{"compound": "LaCuO3", "space_group": "R-3c", "system": "element: Cu", "method": "PBEsol+U+V (U and V by linear response)", "largest moment of an atom by PBEsol+U+V [μB]": 0.79}
{"compound": "MnFeAsO₆", "space_group": "P4̄2₁m", "system": "element: Fe", "method": "PBEsol+U+V (U and V by linear response)", "largest moment of an atom by PBEsol+U+V [μB]": 3.90}
{"compound": "FeSbO₄ (iron(III) antimonate)", "space_group": "I4₁md", "system": "element: Fe", "method": "PBEsol+U+V (U and V by linear response)", "largest moment of an atom by PBEsol+U+V [μB]": 3.93}
{"compound": "PdRuF₆", "space_group": "R3̄", "system": "element: Ru", "method": "PBEsol+U+V (U and V by linear response)", "largest moment of an atom by PBEsol+U+V [μB]": 1.41}
{"compound": "SrCrCl₄", "space_group": "I4/mcm", "system": "element: Cr", "method": "PBEsol+U+V (U and V by linear response)", "largest moment of an atom by PBEsol+U+V [μB]": 3.46}
{"compound": "CsFeO2", "space_group": "Fd-3m", "system": "element: Fe", "method": "PBEsol+U+V (U and V by linear response)", "largest moment of an atom by PBEsol+U+V [μB]": 3.55}
{"compound": "LaVOS₂", "space_group": "Pnma", "system": "element: V", "method": "PBEsol+U+V (U and V by linear response)", "largest moment of an atom by PBEsol+U+V [μB]": 1.55}
{"compound": "NiReF₆", "space_group": "I4/m", "system": "element: Ni", "method": "PBEsol+U+V (U and V by linear response)", "largest moment of an atom by PBEsol+U+V [μB]": 1.76}
{"compound": "PtAuF₆", "space_group": "C2/c", "system": "element: Au", "method": "PBEsol+U+V (U and V by linear response)", "largest moment of an atom by PBEsol+U+V [μB]": 0.58}
{"compound": "FeMoO(PO4)", "space_group": "C2/c", "system": "element: Fe", "method": "PBEsol+U+V (U and V by linear response)", "largest moment of an atom by PBEsol+U+V [μB]": 3.44}
{"compound": "Mg2CoF6", "space_group": "P42/mnm", "system": "element: Co", "method": "PBEsol+U+V (U and V by linear response)", "largest moment of an atom by PBEsol+U+V [μB]": 2.62}
{"compound": "LaCoO3", "space_group": "R-3c", "system": "element: Co", "method": "PBEsol+U+V (U and V by linear response)", "largest moment of an atom by PBEsol+U+V [μB]": 0.12}
{"compound": "Mg₃NiO₄", "space_group": "Pm3̄m", "system": "element: Ni", "method": "PBEsol+U+V (U and V by linear response)", "largest moment of an atom by PBEsol+U+V [μB]": 1.65}
{"compound": "CrAsO₄ (chromium(III) arsenate)", "space_group": "I4₁md", "system": "element: Cr", "method": "PBEsol+U+V (U and V by linear response)", "largest moment of an atom by PBEsol+U+V [μB]": 2.40}
{"compound": "Bi₂FeAlO₆", "space_group": "R3", "system": "element: Fe", "method": "PBEsol+U+V (U and V by linear response)", "largest moment of an atom by PBEsol+U+V [μB]": 3.89}
{"compound": "Sr₂CrVO₆", "space_group": "Fm3̄m", "system": "element: Cr", "method": "PBEsol+U+V (U and V by linear response)", "largest moment of an atom by PBEsol+U+V [μB]": 2.39}